Computed values

LAK on r2SCAN geometries run on amorphous InGaZnO_x (In/Ga/Zn molar ratio 2/3/1), O atom (bonded to 2 In and 1 Ga; to 1 In, 1 Ga and 1 Zn without the defect; 2.71 Å from the defect) at an O vacancy holding one H (charge +1; as H on metal; the missing O was bonded to 3 In; nearest metals In at 2.0 Å, In at 2.1 Å, In at 2.4 Å, Ga at 3.1 Å and Zn at 3.3 Å) (remark: such values missed their lab check; a learned potential made the glass) finished: nuclear quadrupole coupling constant C_Q of ¹⁷O = 3.48 MHz
LAK on r2SCAN geometries run on amorphous In-Ga-Zn oxide (In:Ga:Zn = 1:1:4), O atom (bonded to 1 In, 1 Ga and 2 Zn at 1.98 to 2.22 Å), defect-free, quenched sample 6 (remark: such values missed their lab check; a learned potential made the glass) finished: nuclear quadrupole coupling constant C_Q of ¹⁷O = 1.60 MHz
HSE06 (partly with r2SCAN force constants) + T-matrix and Boltzmann transport run on InAs, W_In, defect conc. 1E20/cm3, q = +1, 2 unpaired e⁻, excl. free-carrier scattering (remark: the same calculation in r2SCAN missed its lab check on dopants that give free carriers; leaves out scattering by the defect's spin or reorientation) finished: average phonon-defect relaxation rate 1/τ at 0.5 THz, mass mismatch only = 0.022 ns⁻¹, average phonon-defect relaxation rate 1/τ at 1 THz, mass mismatch only = 0.84 ns⁻¹, average phonon-defect relaxation rate 1/τ at 1.5 THz, mass mismatch only = 19 ns⁻¹, average phonon-defect relaxation rate 1/τ at 2 THz, mass mismatch only = 8.6 ns⁻¹
ωB97M-V/SMD//B3LYP-D4 run on the aqueous cleavage of the Si-O bond of Si(OH)F2-OSiH3 (a cluster model of SiO2) by F⁻, 4 further explicit waters, etchant at 1 mol/L, associative path (remark: this method missed its lab check) finished: gas-phase electronic term ΔE‡_gas of the Gibbs energy of activation at 25 °C = 115.4 kJ mol⁻¹, ΔΔG‡_solv (continuum model, 25 °C) = -50.9 kJ mol⁻¹, vibrational zero-point term in the activation Gibbs energy at T = 25 °C = -10.5 kJ mol⁻¹, thermal correction to ΔH‡ at 25 °C (ZPE not included) = -7.4 kJ mol⁻¹, −TΔS‡ at 25 °C = 16.7 kJ mol⁻¹